## Co₃Ni₅ (space group Pmm2, no. 25)
r2SCAN meta-GGA results
magnetic moment per atom: 1.1 μB per atom

## Ca₂MnSe₃ (space group Cmcm, no. 63), spin polarization neglected
BLYP results
remark: doubtful: it includes the strain energy of another functional's geometry
energy referenced to the solution from a ferromagnetic initial guess: 2002 meV per Mn atom

## Sc₄Bi₂PSe (space group P4/mmm, no. 123)
DFT (PBEsol) results
remark: without LO-TO splitting
ω_max(Γ): 270 1/cm

## HfTi₃Co₂Au₂ (space group Cm, no. 8), external pressure of 10 GPa
r2SCAN meta-GGA results
a: 10.69 angstrom
b-axis length: 8.442 angstrom
c-axis lattice parameter: 5.982 angstrom
density: 11.61 g/cm3
mean nearest-neighbor separation: 2.440 angstrom
minimum first-shell distance around Au: 2.634 angstrom

## cubic perovskite potassium manganese trichloride, -3% biaxial strain parallel to (111)
HSE06 hybrid DFT results
magnetic moment per atom: 0.0 μB per atom

## Cr3PtN (space group P-4m2)
DFT (PBEsol) results
density: 10.96 g/cm3
mean nearest-neighbor separation: 2.049 angstrom
a: 3.795 angstrom
c-axis lattice parameter: 3.839 angstrom
⟨dNN⟩ (Cr site, 2-fold coordination): 1.907 angstrom

## RuNi₂AlC (space group P4/mmm, no. 123)
DFT (PBEsol) results
remark: without LO-TO splitting
ω_max(Γ): 653 1/cm

## hcp Ni (space group P63/mmc), -3% biaxial strain in the (10-10) plane
DFT-LDA results
DOS within ~0.2 eV of EF: 1.907 states/eV per atom
Fermi-surface average of vF: 1.953 10⁵ m/s
spin polarisation of the electronic states near the Fermi level: -81.45 %
maximum local spin moment: 0.604 μB
energy difference ΔE with respect to the unstrained lattice: 25.89 meV per atom
average in-plane normal stress (+ tensile, − compressive): -13.69 GPa
experiment: unstrained Ni (fcc, Fm-3m): ordered moment 0.6 μB (for Ni, 0 K, neutron diffraction)